Computed values

Q: What does PET-OMat-S+D3(BJ) (machine-learned potential) give for Li2CdSiSe4 (space group I-4, no. 82)?
A: The isotropic shear modulus μ (Hill approximation) is 15.07 GPa, the Young's modulus (Voigt–Reuss–Hill average) is 40.02 GPa, the c11 is 51.94 GPa, the c12 is 28.77 GPa, the c13 is 33.59 GPa and the c33 is 53.03 GPa.

Q: What does PET-OMAD-S (machine-learned potential) give for Ti2N2O (space group Cmc21)?
A: The isotropic shear modulus μ (Hill approximation) is 27.91 GPa, the Young's modulus (Voigt–Reuss–Hill average) is 76.67 GPa, the Poisson's ratio (Hill) is 0.374, the longitudinal sound speed in the polycrystalline material is 6.959 km s⁻¹, the transverse sound velocity v_t of the polycrystalline aggregate is 3.125 km s⁻¹ and the Debye temperature Θ_D from the average sound velocity is 414.4 K.

Q: What does PBEsol give for Cs2HfCl4Br2 (space group C2/m)?
A: The isotropic shear modulus μ (Hill approximation) is 5.15 GPa, the Young's modulus (Voigt–Reuss–Hill average) is 13.45 GPa, the Poisson's ratio (Hill) is 0.306, the longitudinal sound speed in the polycrystalline material is 2.061 km s⁻¹ and the transverse sound velocity v_t of the polycrystalline aggregate is 1.090 km s⁻¹.

Task: estimate the PET-OMAD-S (machine-learned potential) result for InGaAl2O6 (space group R-3, no. 148).
Answer: isotropic shear modulus μ (Hill approximation) 88.59 GPa, Young's modulus (Voigt–Reuss–Hill average) 226.2 GPa, c11 362.7 GPa, c12 125.5 GPa, c13 76.36 GPa and c33 265.4 GPa

Q: What does PBEsol give for Li2GaScO4 (space group P2/m, no. 10)?
A: The isotropic shear modulus μ (Hill approximation) is 72.42 GPa, the Young's modulus (Voigt–Reuss–Hill average) is 181.3 GPa, the Poisson's ratio (Hill) is 0.252, the longitudinal sound speed in the polycrystalline material is 7.172 km s⁻¹ and the transverse sound velocity v_t of the polycrystalline aggregate is 4.133 km s⁻¹.

Task: estimate the SevenNet-0 (machine-learned potential) result for ZrAuZn4 (space group P6/mmm, no. 191).
Answer: isotropic shear modulus μ (Hill approximation) 25.78 GPa, Young's modulus (Voigt–Reuss–Hill average) 71.90 GPa, c11 171.8 GPa, c12 104.0 GPa, c13 77.75 GPa and c33 164.3 GPa

Task: estimate the MACE-MPA-0+D3(BJ) (machine-learned potential) result for Ge2Bi2Te3Se3 (space group Cm, no. 8).
Answer: isotropic shear modulus μ (Hill approximation) 12.92 GPa, Young's modulus (Voigt–Reuss–Hill average) 33.24 GPa, largest normal-mode wavenumber at the simulation cell's Brillouin-zone center 274.9 cm⁻¹, GeBiTe3–GeBiSe3 mixing energy (P-31m endmembers as reference) 11.35 meV atom⁻¹ and Poisson's ratio (Hill) 0.286

Q: What does PET-OMat-S (machine-learned potential) give for Pd2PtAl3 (space group P4/mmm, no. 123)?
A: The isotropic shear modulus μ (Hill approximation) is 47.20 GPa, the Young's modulus (Voigt–Reuss–Hill average) is 128.7 GPa, the c11 is 186.0 GPa, the c12 is 146.0 GPa, the c13 is 140.4 GPa and the c33 is 192.0 GPa.

Q: What does LDA give for Cu2HgSnSSe3 (space group Cm, no. 8)?
A: The isotropic shear modulus μ (Hill approximation) is 24.04 GPa, the Young's modulus (Voigt–Reuss–Hill average) is 64.73 GPa, the largest normal-mode wavenumber at the simulation cell's Brillouin-zone center is 306.7 cm⁻¹, the Poisson's ratio (Hill) is 0.346, the longitudinal sound speed in the polycrystalline material is 3.955 km s⁻¹ and the transverse sound velocity v_t of the polycrystalline aggregate is 1.918 km s⁻¹.

Task: estimate the PET-OMAD-S (machine-learned potential) result for ZrTa2Si2 (space group P4/mbm, no. 127).
Answer: isotropic shear modulus μ (Hill approximation) 111.7 GPa, Young's modulus (Voigt–Reuss–Hill average) 275.5 GPa, c11 332.0 GPa, c12 78.95 GPa, c13 110.3 GPa and c33 285.5 GPa

Task: estimate the MACE-MPA-0 (machine-learned potential) result for HfZnGa2 (space group P4/mmm, no. 123).
Answer: isotropic shear modulus μ (Hill approximation) 66.76 GPa, Young's modulus (Voigt–Reuss–Hill average) 170.8 GPa, c11 200.0 GPa, c12 88.04 GPa, c13 93.81 GPa and c33 207.0 GPa

Task: estimate the PET-MAD-S 1.6+D3(BJ) (machine-learned potential) result for RbAu3S2 (space group P-3m1, no. 164).
Answer: isotropic shear modulus μ (Hill approximation) 6.43 GPa, Young's modulus (Voigt–Reuss–Hill average) 17.27 GPa, c11 26.88 GPa, c12 18.88 GPa, c13 12.52 GPa and c33 24.31 GPa

Task: estimate the Stillinger-Weber (force field) result for ordered Hg0.5Zn0.5S (space group P3m1, no. 156).
Answer: isotropic shear modulus μ (Hill approximation) 27.94 GPa, Young's modulus (Voigt–Reuss–Hill average) 75.59 GPa, c11 129.5 GPa, c12 66.84 GPa, c13 62.55 GPa and c33 127.8 GPa

Q: What does PBEsol give for CuAl2Se3I (space group Cm, no. 8)?
A: The isotropic shear modulus μ (Hill approximation) is 21.78 GPa, the Young's modulus (Voigt–Reuss–Hill average) is 55.61 GPa, the Poisson's ratio (Hill) is 0.277, the longitudinal sound speed in the polycrystalline material is 3.906 km s⁻¹ and the transverse sound velocity v_t of the polycrystalline aggregate is 2.169 km s⁻¹.

Q: What does PET-OMat-S (machine-learned potential) give for K2Pt3Se4 (space group Fmmm, no. 69)?
A: The isotropic shear modulus μ (Hill approximation) is 5.62 GPa, the Young's modulus (Voigt–Reuss–Hill average) is 15.35 GPa, the Poisson's ratio (Hill) is 0.366, the longitudinal sound speed in the polycrystalline material is 2.015 km s⁻¹, the transverse sound velocity v_t of the polycrystalline aggregate is 0.927 km s⁻¹ and the Debye temperature Θ_D from the average sound velocity is 102.9 K.

Task: estimate the PBEsol result for Rh4As4Se3S (space group Cm, no. 8).
Answer: isotropic shear modulus μ (Hill approximation) 77.09 GPa, Young's modulus (Voigt–Reuss–Hill average) 197.0 GPa, largest normal-mode wavenumber at the simulation cell's Brillouin-zone center 335.9 cm⁻¹, RhAsS–RhAsSe mixing energy (Pmn21 endmembers as reference) 7.506 meV atom⁻¹, Poisson's ratio (Hill) 0.278 and longitudinal sound speed in the polycrystalline material 5.692 km s⁻¹